Simulation summary

r2SCAN-L gives the (100) surface of BaGa2Ge2 (I4/mmm) (17.8 Å film) (remark: doubtful: it includes the strain energy of another functional's geometry) a specific surface energy of 0.44 J m-2.

hybrid DFT (HSE06) predicts that the (010) surface of Cu2HgGeSSe3 (Cm) (16.1 Å film) (remark: doubtful: it includes the strain energy of another functional's geometry) has a specific surface energy of 0.39 J m-2.

PET-OMAD-S (machine-learned potential) gives a (001)-oriented Nb5Ru6Pt surface (Immm, No. 71) (6.3 Å thick) a specific surface energy of 2.67 J m-2.

r2SCAN+D3(BJ) gives the (111) surface of Mg2Rh6C (Fm-3m) (4.5 Å film) a specific surface energy of 2.45 J m-2.

PET-OMAD-S+D3(BJ) (machine-learned potential) gives a (11-20)-oriented Ga5NP3As surface (R3m, No. 160) (3.8 Å thick) a specific surface energy of 0.77 J m-2.

DFT (r2SCAN) predicts that a (10-11)-oriented Fe2Sb3 surface (R-3c, No. 167) (5.2 Å thick) (remark: doubtful: it includes the strain energy of another functional's geometry) has a specific surface energy of 0.33 J m-2.

DFT (PBEsol) predicts that a (10-11)-oriented Zr10Ga6N surface (P-31m, No. 162) (8.7 Å thick) has a specific surface energy of 1.93 J m-2.

r2SCAN+SOC gives the (101) surface of Hf5MoRu4 (P4/mmm) (9.5 Å film) (remark: doubtful: it includes the strain energy of another functional's geometry) a specific surface energy of 2.92 J m-2.